Simulation summary

[HISS] Ba2AuN [R3m], (11-20) surface plane, 7.9-Å-thick slab: ionization energy = 2.95 eV
[HSE06 hybrid DFT] MgIn2VO6 [R3], neutral missing oxygen atom (Va_O) (4-fold site), cell size N_atoms = 40: density of states within about 0.4 eV of the Fermi level = 0.000 states/eV per atom, net spin moment of the cell = 4 μB, largest spin moment on one atom = 0.837 μB
[GGA-PBEsol] ordered Sn0.6Ge0.1Si0.3 [P1]: density of states within about 0.4 eV of the Fermi level = 0.164 states/eV per atom
[PBEsol+D3(BJ)] indium(III) antimonide [P4_2/mnm], (101) surface plane, 12.0-Å-thick slab (remark: doubtful: it includes the strain energy of another functional's geometry): surface energy = 0.58 J/m²
[r2SCAN meta-GGA] NiCuIn3 [P3m1], neutral In vacancy (next to 3 Cu, 6 In and 2 Ni), 30-atom cell: mean outward shift of the defect site's first shell of neighbours = -0.106 Å, largest shift of a host atom = 0.409 Å
[r2SCAN meta-GGA] BaCaPb [P4/nmm], (101) surface, 4.4 Å film: ionization energy = 2.46 eV
[GGA-PBEsol] Sc2Se [P-3m1], iodine-on-selenium substitution (ISe), substituted fraction x = 1/9: substitution energy = 2.02 eV
[r2SCAN meta-GGA] VSnS4 [P2_1/c] (remark: doubtful): volume = 19.7 Å³ per atom
[GGA-PBEsol] Fe2Co3, thin film exposing the (0001) face, roughly 10 Å in thickness, corresponding to a {111} face of the cubic parent (remark: not the ground state): density of states within about 0.2 eV of the Fermi level = 1.376 states/eV per atom, spin polarisation near the Fermi level = -57.90 %, largest spin moment on one atom = 2.313 μB
[r2SCAN+rVV10+SOC] ZrTa2C3 [C2/c], (010) surface, 4.8 Å film (remark: doubtful: it includes the strain energy of another functional's geometry): surface energy = 3.65 J/m²
[GFN1-xTB (tight binding)] TiSi4C5 [Cm], Al substituting for Si (site 4 of 4), 1 in 12: calculated widest gap near the Fermi level = 0.881 eV, calculated gap between filled and empty levels = 0.000 eV
[HSE06 hybrid DFT] V3PdN [R-3m], O substituting for N, 1 in 7: density of states within about 0.4 eV of the Fermi level = 0.647 states/eV per atom
[DFT-LDA] ordered PbSe0.5Te0.5 [P2/m], (110) surface plane, 11.5-Å-thick slab: electron affinity = 4.38 eV
[GAM] KTO [C2/m], neutral missing potassium atom (VK), cell size N_atoms = 30: net spin moment of the cell = 1 μB, largest spin moment on one atom = 0.445 μB
[DFT-LDA] Co4Pd2Ni [R3m], (11-20) surface, 6.4 Å film (remark: doubtful: it includes the strain energy of another functional's geometry): surface energy = 2.63 J/m²
[r2SCAN meta-GGA] BaIrRhSi2 [I-4m2]: density of states within about 0.4 eV of the Fermi level = 0.270 states/eV per atom
[HISS] Mg2ZnO3 [Ama2]: calculated band gap = 4.47 eV
[GGA-PBEsol] Ta6WC7 [C2/m], (001) surface plane, 13.9-Å-thick slab: density of states within about 0.2 eV of the Fermi level = 0.327 states/eV per atom
[r2SCAN meta-GGA] barium gallate [Ama2], neutral missing gallium atom (VGa), cell size N_atoms = 42: calculated widest gap near the Fermi level = 2.490 eV, calculated gap between filled and empty levels = 0.248 eV
[PET-OMAD-S (machine-learned potential)] Ag6BiPSe8 [F-43m]: shear modulus (Hill average) = 10.70 GPa, Young's modulus (Hill average) = 29.95 GPa, highest zone-centre vibration of the computed cell = 310.4 cm⁻¹, energy of mixing from Ag3BiSe4 and Ag3PSe4 in the P-43m structure = 29.65 meV/atom, Poisson's ratio (Hill average) = 0.400, longitudinal speed of sound in a polycrystal = 3.240 km/s
[PBEsol+DMFT] CdI2-type vanadium(II) bromide (remark: not the ground state): calculated band gap = 2.75 eV
[HSEsol] Y5Sn3 [P6_3/mcm], lanthanum-on-yttrium substitution (LaY) (15-fold site), substituted fraction x = 1/20: density of states within about 0.4 eV of the Fermi level = 0.480 states/eV per atom
[HSE06 hybrid DFT] ordered PbS0.25Te0.75 [P4/mmm]: volume = 32.7 Å³ per atom
[HSE06 hybrid DFT] T′-lanthanum cuprate, tellurium-on-copper substitution (TeCu), substituted fraction x = 1/5: substitution energy = 0.02 eV